First-principles data

formula & space group & case & theory & remark & result \\
\hline
monoclinic HfO2 & P21/c & Ba on Hf's site next to N on O's site, charge +3, on the O site with 3 Hf at 2.04 to 2.14 Å & DFT (r2SCAN) & such values missed their lab check, which had only other elements & initial-state Hf 4f binding-energy shift from the perfect crystal (one atom 2.7 Å from the defect's centre) 0.95 eV; initial-state Hf 4f binding-energy shift from the perfect crystal (one atom 3.7 Å from the defect's centre, the lower in value of 2 sorts there) 0.57 eV; initial-state Hf 4f binding-energy shift from the perfect crystal (one atom 3.7 Å from the defect's centre, the higher in value of 2 sorts there) 0.81 eV \\
PtAl & P2$_{1}$3, #198 & freestanding 0.73 nm (100) film, 6 atomic layers, both faces Al/Pt-terminated and cut 0.92 Å above the next Al/Pt layer, with 4.2 F atoms/nm² adsorbed in an ordered layer on the top face & DFT (r2SCAN) & this method missed its lab check on elements' work functions & work function (mean of the top and bottom faces) 5.60 eV \\
bixbyite In$_{2}$O$_{3}$ & - & Re replacing In (Re$_{In}$), on the In site with 6 O neighbours at a mean 2.19 Å, net spin 1 μB at charge +3 and 2 μB at charge +2 & HISS & the host also self-traps holes; from an extrapolated curve; such barriers missed their lab check, and real ones can be far lower & classical capture barrier from the configuration-coordinate curves (hole capture at charge +2) 0.14 eV \\
W diffusion along the Σ19 (116)[1-10] symmetric tilt grain boundary in bcc Mo & - & - & DFT (PBEsol) & the same calculation in r2SCAN missed its lab check & migration barrier of the pair of substitutional W and a vacancy on Mo sites (along [33-1]) 2.36 eV; migration barrier of the W interstitial or interstitialcy (along [1-10]) 1.22 eV; migration barrier of the W interstitial or interstitialcy (along [33-1]) 2.96 eV \\
Si & - & substitutional Pt impurity paired with a substitutional Sn impurity (Pt$_{Si}$–Sn$_{Si}$), charge -1, spin 1/2, about C1 symmetry, nucleus: Sn with 3 Si at 2.55 to 2.56 Å and 1 Pt at 2.56 Å, part of the defect, 2.56 Å from the atom with the most spin & hybrid DFT (HSE06) & sensitive to the k-mesh; the isotropic part lacks core polarization & principal ¹¹⁹Sn hyperfine value (smallest in size) 98.3 MHz; principal ¹¹⁹Sn hyperfine value (middle in size) 103 MHz; principal ¹¹⁹Sn hyperfine value (largest in size) 106 MHz \\
bare (110) surface of RuAl & - & ordered monolayer of the alkyne C10H18 (R-C≡CH → RCC* + ½ H2, R = octyl) & r2SCAN+rVV10 on rev-vdW-DF2 geometries & this kind of calculation missed its lab check; r2SCAN+rVV10's magnetism here may be an artefact & packing density with the lowest energy per molecule (out of 3.19, 3.99 and 5.32) 3.99 molecules/nm² \\
hexagonal La$_{2}$O$_{3}$ & P$\bar{3}$m1, #164 & N replacing O paired with N replacing O (N$_{O}$–N$_{O}$), charge +1, spin 1/2, on the O site with 6 La at a mean 2.73 Å and the O site with 4 La at a mean 2.39 Å, about Cs symmetry, nucleus: La with 6 O at 2.33 to 2.86 Å and 2 N at 2.50 to 2.94 Å, 2.94 Å from the atom with the most spin & PBEsol on HSE06 geometries & this charge is never the stable one; the isotropic part lacks core polarization & isotropic ¹³⁹La hyperfine coupling a 25.4 MHz; axial ¹³⁹La hyperfine coupling b (A∥ = a + 2b) 15.1 MHz \\
decomposition of surface-bound SiH$_{2}$I$_{2}$ to surface-bound SiHI$_{2}$ and H on Si-terminated PtSi(011) (b < a < c) bearing an Si precoverage of 15.8 per nm² & - & 1.58 nm² cell & harmonic transition-state theory on RPBE//rev-vdW-DF2 & the search may have missed a lower arrangement of the layer & log10 of the reaction probability per collision from the gas (300 °C) -11.2 \\
the reaction Ru(C6H6)(chd)* → Ru(C6H6)* + chd* on Ru(0001) precovered with 3.8 NH per nm² & - & 1.59 nm² cell, chd: 1,3-cyclohexadiene & harmonic transition-state theory on optB88-vdW//rev-vdW-DF2 & the same calculation in rev-vdW-DF2 missed its lab check on clean surfaces' barriers; only an estimate, as no saddle converged; may be too fast, as any rise to the separated fragments isn't counted & log10 of the forward rate constant in s⁻¹ (200 °C) -30.7; log10 of the forward rate constant in s⁻¹ (300 °C) -23.2; log10 of the forward rate constant in s⁻¹ (400 °C) -18.0; log10 of the reaction probability per collision from the gas (300 °C, if the layer doesn't block it) -31.5 \\
rock-salt PbS & - & Li replacing Pb (Li$_{Pb}$) & r2SCAN+rVV10 with HSE06 band edges & this method missed its lab check & highest stable charge 0.00 e; lowest stable charge -1 e \\
Pca2_1 Hf$_{0.5}$Zr$_{0.5}$O$_{2}$ (111) slab in vacuum (10 cation layers) & - & polar axis c, Hf and Zr in alternate planes, bare & r2SCAN+rVV10 & this method missed its lab check & change from the bulk in the spacing between cation layers 7 and 8 (counted from the polarization's positive face) 0.6 %; change from the bulk in the spacing between cation layers 8 and 9 (counted from the polarization's positive face) 0.4 %; change from the bulk in the spacing between cation layers 9 and 10 (counted from the polarization's positive face) 0.1 % \\
Bi diffusion in bulk fcc Rh & - & - & DFT (PBEsol) & the same calculation in r2SCAN missed its lab check & energy of the substitutional Bi above the most stable state of Bi there 0.00 eV; energy of the pair of substitutional Bi and a vacancy on Rh sites above the most stable state of Bi there 1.40 eV \\
ScAl$_{7}$N$_{8}$ & Cm, #8 & Ce replacing Sc (Ce$_{Sc}$), an ordered alloy & hybrid DFT (HSE06) & - & distance from the Ce atom to its nearest neighbour, N (charge +1) 2.13 Å; displacement of the Ce atom from the lattice site (charge +1) 0.03 Å; distance from the Ce atom to its nearest neighbour, N (charge 0) 2.22 Å; displacement of the Ce atom from the lattice site (charge 0) 0.05 Å \\
amorphous InGaO_x (In/Ga = 2/1) & - & O atom (bonded to 2 In and 1 Ga at 1.94 to 2.15 Å), defect-free, quenched sample 7 & HSE06 on r2SCAN geometries & such values missed their lab check; a learned potential made the glass & quadrupole coupling C_Q of ¹⁷O -2.92 MHz \\
amorphous In-Zn oxide (In:Zn = 5:1) & - & O atom (bonded to 4 In; 3.99 Å from the defect) at interstitial H (charge +1; as a hydroxyl; nearest metals In at 2.6 Å, In at 2.7 Å, In at 2.7 Å, In at 2.8 Å and In at 2.8 Å) & DFT (r2SCAN) & not checked against measurements; a learned potential made the glass; without the cell's charged background, about 0.2 eV higher per unit of positive charge; with the core hole its sign may differ & initial-state O 1s binding-energy shift (relative to its element's mean in the defect-free film) -0.19 eV; initial-state O 1s binding-energy shift (relative to the same atom without the defect) -0.03 eV \\
InAlP$_{2}$(P-4m2):S_P 6.25%, 1.4×10²¹ cm⁻³ & - & ordered alloy, periodic array of neutral dopants, at the undoped r2SCAN lattice, no spin-orbit coupling & LAK on r2SCAN geometries & the same calculation in HSE06 missed its lab check & optical effective mass (undoped host with as many electrons in rigid bands) 0.489 m_e; unscreened plasma energy (undoped host with as many electrons in rigid bands) 1.96 eV \\
amorphous GaZnO_x (Ga/Zn = 2/1) & - & O atom (neighbours Ga at 1.83 Å (which has 4 O), Ga at 1.87 Å (5 O), Zn at 1.98 Å (4 O)), defect-free, quenched sample 3, 1 eV broadening, energy scale calibrated to ZnO's measured peak & r2SCAN with half a core hole & not checked against measurements; a learned potential made the glass & peak cross-section of the O K-edge absorption (1st of 3 peaks) 0.99 Mb; peak cross-section of the O K-edge absorption (2nd of 3 peaks) 1.16 Mb; peak cross-section of the O K-edge absorption (3rd of 3 peaks) 0.43 Mb \\
low-density a-InGaZnO$_{4}$ model with ρ = 4.75 g·cm⁻³ & - & O atom (bonded to 2 Ga and 1 Zn; 2.78 Å from the defect) at an O vacancy (charge +2; the missing O was bonded to 2 Ga and 2 Zn; nearest metals Ga at 1.7 Å, Zn at 2.1 Å, Ga at 2.5 Å, Zn at 2.7 Å and Ga at 3.1 Å) & LAK on r2SCAN geometries & such values missed their lab check; a learned potential made the glass; includes a lasting rearrangement of the glass & quadrupole coupling C_Q of ¹⁷O 4.66 MHz \\
a-SiBCN containing 8 at.% H (Si$_{28}$B$_{24}$N$_{54}$C$_{8}$H$_{10}$ cell) & - & reaction B-C + CH3OH → B-OCH3 + H-C of one molecule with one B-C bond, at one 1.6 Å bond picked as typical, with the attacked B bonded to 2 N and 1 C, and the leaving C to 2 B and 2 Si at angles of 92°, 118° and 121° to the bond & PBE0-D3(BJ) on r2SCAN+rVV10 geometries & the glass is a bond-switching model; this glass's gap and easiest reactions may be those of defects & theoretical gap of the cell at Γ (before the molecule comes) 4.30 eV; theoretical gap of the cell at Γ (with the molecule beside it, before it reacts) 4.36 eV; theoretical gap of the cell at Γ (at the transition state) 4.32 eV; theoretical gap of the cell at Γ (in the product) 4.29 eV \\
MgO & - & Hg replacing Mg (Hg$_{Mg}$), net spin 0 μB at charge 0 and 1 μB at charge -1 & DFT (r2SCAN) & such values missed their lab check & relaxation energy (charge 0, from the geometry of charge -1) 1.22 eV; Huang Rhys factor (charge 0, from the geometry of charge -1) 16; effective phonon energy (charge 0, along the 0/-1 configuration coordinate) 70 meV; relaxation energy (charge -1, from the geometry of charge 0) 1.10 eV; Huang Rhys factor (charge -1, from the geometry of charge 0) 15; effective phonon energy (charge -1, along the 0/-1 configuration coordinate) 67 meV \\
amorphous 4:1:1 indium-gallium-zinc oxide & - & In atom (neighbours O at 2.09, 2.10, 2.20 and 2.25 Å; H at 1.75 Å; nearest metal In at 3.18 Å; 1.75 Å from the defect) at an O vacancy holding one H (charge -1; as H on metal; the missing O was bonded to 4 In; nearest metals In at 1.6 Å, In at 2.0 Å, In at 2.3 Å, In at 2.7 Å and In at 3.8 Å) & HSE06 on r2SCAN geometries & such values missed their lab check, which had only other elements; a learned potential made the glass; it may ionize in a larger cell; metals trap two of the electrons, and in HSE06 such forms are almost never as stable as charge +1 & quadrupole coupling C_Q of ¹¹⁵In -356 MHz; field-gradient asymmetry η 0.66 \\
clean monoclinic ZrO$_{2}$(001) & - & ordered monolayer of the thiol C18H38S (R-SH → RS* + H*, R = octadecyl, H* on a surface anion), 3.73 molecules per nm², 1 per cell & r2SCAN+rVV10 on rev-vdW-DF2 geometries & this kind of calculation missed its lab check; such changes were mostly too negative; the surface may rebuild to a lower form & change in work function on coating (the step in the vacuum level, with no band bending) -1.03 eV \\
Ru$_{2}$Al$_{3}$ & I4/mmm, #139 & vacancy-assisted Cr migration, on Al's site, paired with a vacancy of Al & RPBE on r2SCAN geometries & - & magnetic moment of Cr (in the lowest state) 1.34 μB \\
amorphous InGaO_x (In/Ga = 1/1) & - & hydroxyl's O at interstitial H (charge +1) & LAK with a full core hole on r2SCAN geometries & such values missed their lab check; a learned potential made the glass; some sites include a lasting rearrangement of the glass & shift of the centroid of the O K-edge absorption (relative to the same atom without the defect, mean over the 5 sites where it's bonded to 3 In) 1.03 eV; shift of the centroid of the O K-edge absorption (relative to the same atom without the defect, mean over the 9 sites where it's bonded to 1 In and 1 Ga) 1.13 eV \\